First-principles data

HSE06 predicts that H interstitial in amorphous In-Si-O (In:Si = 14:1) (E$_F$ = E$_{CBM}$, μ = ½E(H$_2$)) (remark: a learned potential made the glass; not checked against measurements; some of its traps are shallow in r2SCAN, and may ionise in a larger cell) has a standard deviation of the site-dependent formation energy for the charge state q = -1 of 0.48 eV.
RPBE on r2SCAN geometries predicts that Sn interstitial in a-W$_2$N (seeded in the largest open-volume sites and relaxed, site-averaged) (remark: the same calculation in r2SCAN missed its lab check; a learned potential made the glass; an estimate, as the glass settled further at some sites; a lower path may be missing; the glass settled further at some sites; single hops understate the barrier to diffusion) has a saddle-point energy of the lowest-barrier hop relative to bulk Sn of 4.03 eV.
PBEsol ΔSCF on r2SCAN+rVV10 geometries predicts that a surface Ti atom (bonded to 7 Si, and to Br of the adsorbate; level with the adsorbate-free surface's top heavy atom) beside adsorbed atomic Br on TiSi$_2$(001) (Strukturbericht C54, clean surface) (surface coverage 0.64 nm⁻²) (remark: its lab check passed, but had no case like this; the thin slab distorts; the surface is metastable, as it has a lower form; includes a rearrangement of the slab; its calibration, in a metal, may not carry over; a bond of the surface opens) has a binding energy of the Ti 2p3/2 photoemission line (zero at the Fermi level, calibrated using one measured line) of 453.96 eV.
optB88-vdW//rev-vdW-DF2 predicts that the reaction Al(CH3CH(CH2)CH3)(CH3)* → Al(CH3CH(CH2)CH3)* + CH3* on Al-terminated D023-ZrAl3(110) (remark: this method puts whole depositions too far uphill) has a Δ$_r$E for separately adsorbed species of -0.07 eV.
r2SCAN+rVV10 gives the etch step *Ru + *OH + HBr(g) → *Ru-Br + H2O(g) (HBr turning OH into H2O; once the site has reacted with 1 HBr) on bare RuO$_2$(110) surface (A = 1.18 nm² per surface cell) (remark: r2SCAN+rVV10's magnetism here may be an artefact) a length of the Ru–Br bond formed in the reaction, in the product geometry of 2.43 Å.
ωB97M-V//ωB97X-D3(BJ) gives the gas-phase protolysis TaBr4Cl + HCl → TaBr3Cl2 + HBr (remark: this method missed its lab check on transition metals' reaction enthalpies) an enthalpy change of the reaction at 298 K of -5.2 kJ mol⁻¹, a reaction Gibbs free energy (T = 100 °C, p = 1 bar) of -4.2 kJ mol⁻¹, a reaction Gibbs free energy (T = 200 °C, p = 1 bar) of -4.1 kJ mol⁻¹, a reaction Gibbs free energy (T = 300 °C, p = 1 bar) of -4.0 kJ mol⁻¹ and a reaction Gibbs free energy (T = 400 °C, p = 1 bar) of -4.0 kJ mol⁻¹.
r2SCAN+rVV10 predicts that the ligand transfer F* + SiHCl(CH3)2 → H* + SiFCl(CH3)2, which hands H to a top Al atom (originally bonded to 2 O and 2 F) on fluorinated α-Al2O3(0001), with 10.2 F per nm² (1.37 nm² cell) (remark: the starting site has a lower form) has a ZPVE correction to the activation barrier from the adsorbed state of 0.00 eV, a ZPE correction to the transition-state energy (vs. separated reactants) of 0.03 eV, a zero-point vibrational energy correction to the adsorption energy before reaction of 0.03 eV and a ZPVE correction to ΔE$_{rxn}$ (separated products relative to separated reactants) of -0.02 eV.
r2SCAN+rVV10 with HSE06 band edges gives the Er$_\text{Sb}$ defect in BiSbTe$_3$ (P2/m) (ordered compound, μ$_i$ set to the pure elements) (remark: an unsure finite-size correction; the guest's 4f shell is frozen; not checked against measurements) a formation energy with the Fermi level at midgap of -3.51 eV and a defect charge state q (E$_F$ at midgap) of 0.00 e.